r2SCAN predicts that Y2WMoSi2C (space group Cm) (-1% uniaxial strain along [001]) has a longest center-to-vertex distance in the C coordination polyhedron of 2.013 angstrom and a ⟨ε⊥⟩ of 0.287 %.

PBEsol predicts that CdHfF₆ (space group R3̄, no. 148) (6 GPa) has a computed energy band gap of 5.58 eV.

HSEsol gives C₄Cl₆Ge₂O₄Ru (space group P2₁/c, no. 14) (4 GPa) a computed energy band gap of 4.24 eV.

LDA+U predicts that NiMoF₆ (space group R3̄, no. 148) has a computed energy band gap of 0.00 eV.

r2SCAN predicts that BaSrZr2O6 (space group Pmma) (Pmma order with 67% unlike pairs) (remark: doubtful) has a harmonic mean of the directional hole effective masses of 4.375 m0.

PBEsol gives wolframite-type InNbO₄ (under uniaxial strain of +1% in the [010] direction) an electron effective mass m* of 1.10 m0.

HSE06 gives TiSb₃P (space group Pm, no. 6) (uniaxial ε_[010] = +3%, ε⊥ = 0) a computed energy band gap of 0.00 eV.

PET-OMat-S (machine-learned potential) gives Ti₆NiAl (space group Pm3̄, no. 200) a GH of 45.13 GPa, a modulus of elasticity (Hill average) of 119.5 GPa, an elastic modulus C11 of 200.0 GPa, an elastic modulus C12 of 69.56 GPa, an elastic modulus C44 of 35.14 GPa and a polycrystalline Poisson's ratio ν (Hill average) of 0.324.

LDA gives InB7P6As2 (space group P3m1) (-1.6% biaxial strain in the (0001) plane) an electronic density of states near the Fermi level (within about 0.4 eV) of 0.107 states/eV per atom.

LDA gives Ga2TeS (space group P-3m1) (P-3m1 order with 17% unlike pairs) an E_rel (reference: P3̄m1 ordering, 0% unlike pairs) of 0.180 meV/atom.

PBEsol gives Pt2Cu3 (space group R-3m) an electronic density of states near the Fermi level (within about 0.2 eV) of 0.458 states/eV per atom.

PBEsol gives Al₆MoO₁₂ (space group R3̄, no. 148) a V/N of 9.1 A^3/atom.

Experiment gives USb2 (P4/nmm) an ordered moment of 1.9 μB (ZrSiS type, for U). AM05 predicts that USb₂ (space group P4/nmm, no. 129) has an electronic density of states near the Fermi level (within about 0.4 eV) of 2.194 states/eV per atom and a maximum local spin moment of 1.804 Bohr magnetons.

r2SCAN+D3(BJ) predicts that 3R-AgScO₂ has a V/N of 13.6 A^3/atom.

r2SCAN predicts that TaNb₅P₆ (space group Amm2, no. 38) has a crystallographic density Dx of 7.209 g cm⁻³, a mean NN distance of 2.539 angstrom, a unit-cell parameter a of 6.643 angstrom, a b-axis lattice constant of 3.329 angstrom, a lattice parameter c of 17.32 angstrom and an average nearest-neighbor distance at the 6-coordinate P site of 2.541 angstrom.

r2SCAN predicts that Cd₂Mg₄Se₃S₃ (space group P1, no. 1) has an E_form of -1.30 eV per atom.

r2SCAN gives Hf₃TiP₄ (space group P6̄m2, no. 187) a unit-cell parameter a of 3.624 angstrom, a lattice parameter c of 24.33 angstrom, a crystallographic density Dx of 8.487 g cm⁻³, a mean NN distance of 2.552 angstrom and a minimum nearest-neighbour distance for Ti of 2.461 angstrom.

r2SCAN predicts that Ca₂AuZn₂ (space group Immm, no. 71) has an electronic density of states near the Fermi level (within about 0.2 eV) of 0.571 states/eV per atom.

SevenNet-l3i5 (machine-learned potential) predicts that PtPdNi₂SiGe₃ (space group Pm, no. 6) (under uniaxial strain of -0.8% in the [001] direction) has an elastic strain energy of 0.125 meV/atom and a σ (uniaxial, tension positive) of -0.321 GPa.

SevenNet-0 (machine-learned potential) gives Ir₃RuSe₈ (space group R3̄, no. 148) a V/N of 18.8 A^3/atom.

SevenNet-0 (machine-learned potential) gives Cs₂BaCd₂Te₄ (space group C2/m, no. 12) a V/N of 44.1 A^3/atom.

PBEsol gives Hg2SnSTeSe (space group Cmcm) an electronic density of states near the Fermi level (within about 0.4 eV) of 0.337 states/eV per atom.

HSE06 gives Cs₄KCuO₂Te (space group P4/mmm, no. 123) a computed direct band gap of 2.035 eV.

r2SCAN+rVV10 predicts that PdGeS₂Se (space group C2/m, no. 12) ((010) in-plane biaxial strain of +1.5%, no out-of-plane cell relaxation) has an electron effective mass m* of 0.43 m0.

PBEsol gives Sc6WO12 (space group R-3) (+2.4% biaxial strain in the (0001) plane, other dimensions held) (remark: doubtful) a harmonic mean of the directional hole effective masses of 5.804 m0.

MACE-MPA-0 (machine-learned potential) predicts that MnFePtNi (space group P4mm, no. 99) (remark: not the ground state) has a V/N of 13.5 A^3/atom.

LDA+U predicts that SnB₂VO₆ (space group R3̄, no. 148) (under uniaxial strain of -2.4% in the [0001] direction) has a maximum local spin moment of 1.017 Bohr magnetons.

rev-vdW-DF2 predicts that NbMo4Co (space group F-43m) (remark: not the ground state) has a total magnetic moment per atom of 0.30 μ_B/atom.

LDA gives CaAgTeCl (space group R3̄m, no. 166) a computed energy band gap of 1.67 eV.

SCAN gives LiNO₃ (space group R3̄c, no. 167) (under uniaxial strain of +1.5% in the [11̄00] direction) (remark: doubtful) a harmonic mean of the directional hole effective masses of 3.608 m0.

r2SCAN gives Mo5Sn (space group Cmmm) an E_form of 0.17 eV per atom.

BLYP gives Pt₂Al₃ (space group P3̄m1, no. 164) an electronic density of states near the Fermi level (within about 0.2 eV) of 0.174 states/eV per atom.